{"formula": "Rb3La3PaSe8", "sg": "R-3m, no. 166", "xc": "HSE", "computed minimum direct band gap [eV]": 2.07}
{"formula": "Cs2PuAs2O6", "sg": "C2/m, no. 12", "xc": "HSE", "computed minimum direct band gap [eV]": 2.63}
{"formula": "CsKPtS2", "sg": "Imm2, no. 44", "xc": "HSE", "computed minimum direct band gap [eV]": 2.96, "computed band gap including spin-orbit coupling [eV]": 2.37, "computed minimum vertical band gap in the presence of SOC [eV]": 2.93}
{"formula": "Li3LuI6", "sg": "C2, no. 5", "xc": "r²SCAN+rVV10", "computed minimum direct band gap [eV]": 3.78, "computed band gap including spin-orbit coupling [eV]": 3.38}